{"formula": "butanal adsorbed on Ru(0001), with a full layer of H in fcc hollows", "case": "adsorbed as the whole molecule, 0.99 per square nanometre", "xc": "r2SCAN+rVV10", "remark": "at best metastable, as a reacted form is lower in r2SCAN+rVV10", "adsorbate net charge from Bader analysis [e]": -0.03, "work function change upon adsorption [eV]": -0.28}
{"formula": "HfCp(NMe2)3 adsorbed on bare Mo(110)", "case": "adsorbed as the whole molecule, 0.89 per square nanometre", "xc": "r2SCAN+rVV10", "adsorbate net charge from Bader analysis [e]": -0.51, "work function change upon adsorption [eV]": -1.71}
{"formula": "SiH2(NMe2)2 adsorbed on bare Rh(111)", "case": "adsorbed as the whole molecule, 1.01 per square nanometre", "xc": "r2SCAN+rVV10", "remark": "at best metastable, as a reacted form is lower in r2SCAN+rVV10", "adsorbate net charge from Bader analysis [e]": 0.17, "work function change upon adsorption [eV]": -1.04}
{"formula": "MoOCl₄ adsorbed on amorphous SiO₂ with 2.1 OSiMe3 and 2.1 OH per nm²", "case": "adsorbed as the whole molecule, 0.69 per square nanometre", "xc": "r2SCAN+rVV10", "remark": "one small patch, and a learned potential made the glass; the surface is metastable, as it has a lower form", "adsorbate net charge from Bader analysis [e]": -0.02, "ΔE_vac on adsorption [eV]": 0.08}
{"formula": "CH₂C(O)CHCHCHCH on the (211) surface of iridium", "xc": "rev-vdW-DF2", "q_ads (Bader) [e]": -0.62, "adsorbate-induced work function change, one adsorbate per 1.09 nm² [eV]": -0.79, "maximum harmonic vibrational wavenumber of the adsorbate [cm^-1]": 3049}